compound  system  functional  remark  result
aqueous speciation reaction [Sn(OH)4(H2O)2] + NH2OH = [Sn(NH2OH)(OH)4(H2O)] + H2O  ligand, in any protonation state: hydroxylamine  ωB97M-V/C-PCM//B3LYP-D4 with no outer waters  not checked against measurements, and ωB97M-V/SMD's mean absolute error on binding constants is 8.1 log units  logarithm of the equilibrium constant (log_10 K) at 25 °C 3.2
the aqueous equilibrium [Ti(OH)4(H2O)2] + HSO4⁻ + H⁺ ⇌ [TiO(SO4)(H2O)4] + H2O  ligand, in any protonation state: sulfate  PBE0-D3(BJ)/SMD//B3LYP-D4 with 12 explicit outer waters  not checked against measurements, and ωB97M-V/SMD's mean absolute error on binding constants is 1.8 log units  logarithm of the equilibrium constant (log_10 K) at 25 °C 9.9
aqueous speciation reaction [Ti(OH)4(H2O)2] + HF = [TiF(OH)3(H2O)2] + H2O  -  ωB97M-V/SMD//B3LYP-D4 with 12 explicit outer waters plus a DLPNO-CCSD(T) correction found without them  not checked against measurements, and ωB97M-V/SMD's mean absolute error on binding constants is 1.8 log units  logarithm of the equilibrium constant (log_10 K) at 25 °C 7.3
aqueous complexation of [Hf(OH)2(H2O)6]²⁺ by NH2OH yielding [Hf(NH2O)(OH)(H2O)5]²⁺ + 2 H2O  ligand, in any protonation state: hydroxylamine  PBE0-D3(BJ)/SMD//B3LYP-D4 with 12 explicit outer waters  not checked against measurements, and ωB97M-V/SMD's mean absolute error on binding constants is 1.8 log units  logarithm of the equilibrium constant (log_10 K) at 25 °C 6.8
the aqueous equilibrium [MoO2(OH)2(H2O)] + Cl⁻ + H⁺ ⇌ [MoO2Cl(OH)(H2O)2]  -  PBE0-D3(BJ)/SMD//B3LYP-D4 with no outer waters and a literature proton hydration energy  not checked against measurements, and ωB97M-V/SMD's mean absolute error on binding constants is 8.1 log units  logarithm of the equilibrium constant (log_10 K) at 25 °C 5.2
aqueous speciation reaction [Sb(OH)3] + C2H2O4 = [Sb(C2O4)(OH)(H2O)] + H2O  ligand, in any protonation state: oxalate  PBE0-D3(BJ)/SMD//B3LYP-D4 with no outer waters  not checked against measurements, and ωB97M-V/SMD's mean absolute error on binding constants is 8.1 log units  logarithm of the equilibrium constant (log_10 K) at 25 °C 5.3
[Ge(OH)6]²⁻(aq) + H4SiO4(aq) ⇌ [Ge(H2SiO4)(OH)4]²⁻(aq) + 2 H2O  ligand, in any protonation state: silicate  DLPNO-CCSD(T)/CBS//B3LYP-D4 plus ωB97M-V/SMD solvation with no outer waters  not checked against measurements, and ωB97M-V/SMD's mean absolute error on binding constants is 8.1 log units  logarithm of the equilibrium constant (log_10 K) at 25 °C 9.2
[TiO(OH)4]²⁻(aq) + C2H2O4(aq) ⇌ [TiO(C2O4)(OH)2]²⁻(aq) + 2 H2O  ligand, in any protonation state: oxalate  PBE0-D3(BJ)/SMD//B3LYP-D4 with 12 explicit outer waters  not checked against measurements, and ωB97M-V/SMD's mean absolute error on binding constants is 1.8 log units  logarithm of the equilibrium constant (log_10 K) at 25 °C 18.5
reaction [NbO(OH)3(H2O)2] + Cl⁻ + H⁺ ⇌ [NbOCl(OH)2(H2O)2] + H2O in aqueous solution  -  PBE0-D3(BJ)/SMD//B3LYP-D4 with 12 explicit outer waters  not checked against measurements, and ωB97M-V/SMD's mean absolute error on binding constants is 1.8 log units  logarithm of the equilibrium constant (log_10 K) at 25 °C -0.8
ligand exchange between [NbOF3(OH)(H2O)]⁻ and HF yielding [NbOF4(H2O)]⁻ and H2O in aqueous solution  -  r²SCAN-D4/SMD//B3LYP-D4 with no outer waters  not checked against measurements, and ωB97M-V/SMD's mean absolute error on binding constants is 8.1 log units  logarithm of the equilibrium constant (log_10 K) at 25 °C 9.0
reaction [SiO2(OH)2]²⁻ + C2H6O2 ⇌ [SiO2(C2H5O2)(OH)]²⁻ + H2O in aqueous solution  ligand, in any protonation state: ethylene glycol  PBE0-D3(BJ)/SMD//B3LYP-D4 with no outer waters  not checked against measurements, and ωB97M-V/SMD's mean absolute error on binding constants is 8.1 log units  logarithm of the equilibrium constant (log_10 K) at 25 °C 2.2
aqueous speciation reaction [Hf(C2H3O2)(OH)3(H2O)2] + C2H4O2 = [Hf(C2H3O2)2(OH)2(H2O)2] + H2O  ligand, in any protonation state: acetate  DLPNO-CCSD(T)/CBS//B3LYP-D4 plus ωB97M-V/SMD solvation with no outer waters  not checked against measurements, and ωB97M-V/SMD's mean absolute error on binding constants is 8.1 log units  logarithm of the equilibrium constant (log_10 K) at 25 °C 2.5
aqueous equilibrium [AsO2(OH)2]⁻ + C2H2O4 ⇌ [As(C2O4)(OH)4]⁻  ligand, in any protonation state: oxalate  LC-ωPBE-D3(BJ)/SMD//B3LYP-D4 with no outer waters  not checked against measurements, and ωB97M-V/SMD's mean absolute error on binding constants is 8.1 log units  logarithm of the equilibrium constant (log_10 K) at 25 °C 5.1
[Sn(OH)6]²⁻(aq) + C3H4O4(aq) ⇌ [Sn(C3H2O4)(OH)4]²⁻(aq) + 2 H2O  ligand, in any protonation state: malonate  r²SCAN-D4/SMD//B3LYP-D4 with no outer waters  not checked against measurements, and ωB97M-V/SMD's mean absolute error on binding constants is 8.1 log units  logarithm of the equilibrium constant (log_10 K) at 25 °C 17.0
uptake of one C7H5NO4 molecule by [TaO(OH)3(H2O)2](aq) to produce [Ta(C7H3NO4)(OH)3(H2O)](aq) with loss of 2 H2O  ligand, in any protonation state: dipicolinate  PBE0-D3(BJ)/SMD//B3LYP-D4 with no outer waters  not checked against measurements, and ωB97M-V/SMD's mean absolute error on binding constants is 8.1 log units  logarithm of the equilibrium constant (log_10 K) at 25 °C 15.0
ligand exchange between [SbF2(OH)2]⁻ and HF yielding [SbF3(OH)]⁻ and H2O in aqueous solution  -  PBE0-D3(BJ)/SMD//B3LYP-D4 with no outer waters  not checked against measurements, and ωB97M-V/SMD's mean absolute error on binding constants is 8.1 log units  logarithm of the equilibrium constant (log_10 K) at 25 °C 7.1
reaction [SiF3(OH)3]²⁻ + HF ⇌ [SiF4(OH)2]²⁻ + H2O in aqueous solution  -  r²SCAN-D4/SMD//B3LYP-D4 with no outer waters  not checked against measurements, and ωB97M-V/SMD's mean absolute error on binding constants is 8.1 log units  logarithm of the equilibrium constant (log_10 K) at 25 °C 12.5
reaction [TiCl3(OH)(H2O)2] + Cl⁻ + H⁺ ⇌ [TiCl4(H2O)2] + H2O in aqueous solution  -  LC-ωPBE-D3(BJ)/SMD//B3LYP-D4 with no outer waters and a literature proton hydration energy  not checked against measurements, and ωB97M-V/SMD's mean absolute error on binding constants is 8.1 log units  logarithm of the equilibrium constant (log_10 K) at 25 °C 1.0
the aqueous equilibrium [Sn(OH)4(H2O)2] + Cl⁻ + H⁺ ⇌ [SnCl(OH)3(H2O)2] + H2O  -  ωB97M-V/C-PCM//B3LYP-D4 with no outer waters and a literature proton hydration energy  not checked against measurements, and ωB97M-V/SMD's mean absolute error on binding constants is 8.1 log units  logarithm of the equilibrium constant (log_10 K) at 25 °C 6.3
[Zr(OH)4(H2O)2](aq) + C2F3O2⁻(aq) + H⁺(aq) ⇌ [Zr(C2F3O2)(OH)3(H2O)2](aq) + H2O  ligand, in any protonation state: trifluoroacetate  DLPNO-CCSD(T)/CBS//B3LYP-D4 plus ωB97M-V/SMD solvation with no outer waters and a literature proton hydration energy  not checked against measurements, and ωB97M-V/SMD's mean absolute error on binding constants is 8.1 log units  logarithm of the equilibrium constant (log_10 K) at 25 °C 8.0
aqueous equilibrium [SbCl3(OH)]⁻ + Cl⁻ + H⁺ ⇌ [SbCl4(H2O)]⁻  -  ωB97M-V/SMD//B3LYP-D4 with 12 explicit outer waters  not checked against measurements, and ωB97M-V/SMD's mean absolute error on binding constants is 1.8 log units  logarithm of the equilibrium constant (log_10 K) at 25 °C -2.1; standard reaction Gibbs energy at 25 °C 11.9 kJ/mol
the aqueous equilibrium [Hf(OH)6]²⁻ + HF ⇌ [HfF(OH)5]²⁻ + H2O  -  ωB97M-V/SMD//B3LYP-D4 with no outer waters  not checked against measurements, and ωB97M-V/SMD's mean absolute error on binding constants is 8.1 log units  logarithm of the equilibrium constant (log_10 K) at 25 °C 13.9; standard reaction Gibbs energy at 25 °C -79.6 kJ/mol
aqueous-phase addition reaction [MoO4]²⁻ + C3H4O4 → [MoO3(C3H2O4)(H2O)]²⁻  ligand, in any protonation state: malonate  ωB97M-V/SMD//B3LYP-D4 with 12 explicit outer waters plus a DLPNO-CCSD(T) correction found without them  not checked against measurements, and ωB97M-V/SMD's mean absolute error on binding constants is 1.8 log units  logarithm of the equilibrium constant (log_10 K) at 25 °C 7.4
the aqueous equilibrium [Ti(OH)4(H2O)2] + HNO2 ⇌ [Ti(NO2)(OH)3(H2O)] + 2 H2O  ligand, in any protonation state: nitrite  DLPNO-CCSD(T)/CBS//B3LYP-D4 plus ωB97M-V/SMD solvation with no outer waters  not checked against measurements, and ωB97M-V/SMD's mean absolute error on binding constants is 8.1 log units  logarithm of the equilibrium constant (log_10 K) at 25 °C 6.8
the aqueous equilibrium [Sn(OH)4(H2O)2] + C3H4O4 ⇌ [Sn(C3H2O4)(OH)2(H2O)2] + 2 H2O  ligand, in any protonation state: malonate  ωB97M-V/C-PCM//B3LYP-D4 with no outer waters  not checked against measurements, and ωB97M-V/SMD's mean absolute error on binding constants is 8.1 log units  logarithm of the equilibrium constant (log_10 K) at 25 °C 4.8
reaction [SnF5(OH)]²⁻ + HF ⇌ [SnF6]²⁻ + H2O in aqueous solution  -  DLPNO-CCSD(T)/CBS//B3LYP-D4 plus ωB97M-V/SMD solvation with no outer waters  not checked against measurements, and ωB97M-V/SMD's mean absolute error on binding constants is 8.1 log units  logarithm of the equilibrium constant (log_10 K) at 25 °C 7.6
reaction [Ge(OH)6]²⁻ + HF ⇌ [GeF(OH)5]²⁻ + H2O in aqueous solution  -  PBE0-D3(BJ)/SMD//B3LYP-D4 with 12 explicit outer waters  not checked against measurements, and ωB97M-V/SMD's mean absolute error on binding constants is 1.8 log units  logarithm of the equilibrium constant (log_10 K) at 25 °C 5.2
the aqueous equilibrium [Sb(OH)3] + C6H6O2 ⇌ [Sb(C6H4O2)(OH)(H2O)] + H2O  ligand, in any protonation state: catecholate  ωB97M-V/SMD//B3LYP-D4 with no outer waters  not checked against measurements, and ωB97M-V/SMD's mean absolute error on binding constants is 8.1 log units  logarithm of the equilibrium constant (log_10 K) at 25 °C 1.2; standard reaction Gibbs energy at 25 °C -6.8 kJ/mol
uptake of one C5H8O2 molecule by [Sn(OH)4(H2O)2](aq) to produce [Sn(C5H7O2)(OH)3(H2O)](aq) with loss of 2 H2O  ligand, in any protonation state: acetylacetonate  LC-ωPBE-D3(BJ)/SMD//B3LYP-D4 with no outer waters  not checked against measurements, and ωB97M-V/SMD's mean absolute error on binding constants is 8.1 log units  logarithm of the equilibrium constant (log_10 K) at 25 °C 4.2
[Hf(OH)6]²⁻(aq) + C6H6O2(aq) ⇌ [Hf(C6H4O2)(OH)4]²⁻(aq) + 2 H2O  ligand, in any protonation state: catecholate  r²SCAN-D4/SMD//B3LYP-D4 with 12 explicit outer waters  not checked against measurements, and ωB97M-V/SMD's mean absolute error on binding constants is 1.8 log units; a structure keeps a stray imaginary mode  logarithm of the equilibrium constant (log_10 K) at 25 °C 9.7
aqueous-phase addition reaction [WO4]²⁻ + C6H6O2 → [WO3(C6H4O2)(H2O)]²⁻  ligand, in any protonation state: catecholate  ωB97M-V/SMD//B3LYP-D4 with no outer waters  not checked against measurements, and ωB97M-V/SMD's mean absolute error on binding constants is 8.1 log units  logarithm of the equilibrium constant (log_10 K) at 25 °C 2.1; standard reaction Gibbs energy at 25 °C -11.8 kJ/mol
aqueous-phase addition reaction [MoO4]²⁻ + C4H6O6 → [MoO2(C4H3O6)(OH)(H2O)]²⁻  ligand, in any protonation state: L-tartrate  ωB97M-V/SMD//B3LYP-D4 with no outer waters  not checked against measurements, and ωB97M-V/SMD's mean absolute error on binding constants is 8.1 log units  logarithm of the equilibrium constant (log_10 K) at 25 °C 10.2; standard reaction Gibbs energy at 25 °C -58.5 kJ/mol